Simulation summary

4H-silver (P6₃/mmc, no. 194), -2.4% uniaxial strain parallel to [112̄0] | PBEsol | density of states within about 0.2 eV of the Fermi energy: 0.272 states/eV per atom | Fermi-surface average of v_F: 13.59 10⁵ m/s | σ (uniaxial, tension positive): -2.579 GPa
La₂Y₃Ta₂O₁₂ (C2/m, no. 12) | SevenNet-l3i5 (machine-learned potential) | aggregate shear-wave velocity V_S: 2.949 km s⁻¹ | elastic Debye temperature θ_D: 402.9 K
SrPd₂Zn (R3̄m, no. 166) | r2SCAN+SOC | volume per atom: 22 Å³ per atom
ScSb₃Ga₄O₁₂ (P2, no. 3) | HSE06 | theoretical bandgap: 2.9 eV
AlSbO2 (C2/m) | MACE-MPA-0 (machine-learned potential) | volume per atom: 13 Å³ per atom
HfTa₂Ru₃ (P4/mmm, no. 123), lattice fixed to that of HfZr₂Ru₃ | r2SCAN | density of states within about 0.2 eV of the Fermi energy: 1.223 states/eV per atom | orientationally averaged unscreened plasma frequency: 4.361 eV | basal-plane Drude plasma energy ħω_p: 4.790 eV | free-carrier plasma energy in the c direction: 3.342 eV | direction-averaged resistivity scaling figure of merit (ρ_0λ): 9.667 10⁻¹⁶ Ω m² | ρ_0λ within the basal plane: 7.959 10⁻¹⁶ Ω m²
YPd2In (P63/mmc), at 9 GPa | r2SCAN | volume per atom: 19 Å³ per atom
Y₂Ru₃Cu (R3̄m, no. 166) | LDA | ΔH_f: -0.3 eV per atom